Calculated properties

When ZB AlN:Ca (Ca on 12.5% of cation sites, compensating V_N on 4.17% of N sites) (fully relaxed, single Al42Ca6N46 SQS) is calculated with r2SCAN+rVV10, the mean Bader charge of Al is 2.47 e, the mean Bader charge of Ca is 1.42 e and the mean Bader charge of N is -2.44 e.

We ran r2SCAN+rVV10 on cubic rocksalt (B1) AlN with beryllium and silicon substituting 16.7% and 16.7% of the cations, respectively (fully relaxed, single Al32Be8Si8N48 SQS) and found that its mean Bader charge of Al is 2.55 e, its mean Bader charge of Si is 3.18 e, its mean Bader charge of Be is 1.75 e and its mean Bader charge of N is -2.52 e.

When zinc blende AlN with Mg on 25% of the cation sites and Sn on 25% of the cation sites (stress-free, one quasi-random Al24Mg12Sn12N48 cell) is calculated with r2SCAN+rVV10, the mean Bader charge of Al is 2.48 e, the mean Bader charge of Sn is 1.97 e, the mean Bader charge of Mg is 1.69 e and the mean Bader charge of N is -2.16 e.

When antipolar orthorhombic (Pbca) HfO2 with Al on 6.25% of the cation sites and Mo on 3.12% of the cation sites (stress-free, one quasi-random Hf29Al2MoO64 cell) is calculated with r2SCAN+rVV10, the mean Bader charge of Al is 2.60 e, the mean Bader charge of Hf is 2.73 e, the mean Bader charge of Mo is 2.85 e and the mean Bader charge of O is -1.36 e.

We ran r2SCAN+rVV10 on Zn-Mo codoped zincblende AlN with 25% and 8.33% of the cations replaced, respectively (fully relaxed, single Al32Zn12Mo4N48 SQS) and found that its mean Bader charge of Al is 2.49 e, its mean Bader charge of Zn is 1.09 e, its mean Bader charge of Mo is 2.26 e and its mean Bader charge of N is -2.12 e.